DFT results

In4Ga2P3As3 [Cm], -1% uniaxial strain along [001]; r2SCAN; unit-cell parameter a 13.75 Å; lattice parameter b 4.145 Å; unit cell dimension c 11.62 Å; density 5.070 g/cm³; nearest-neighbor distance averaged over all atoms 2.458 Å; smallest first-neighbour distance of phosphorus 2.361 Å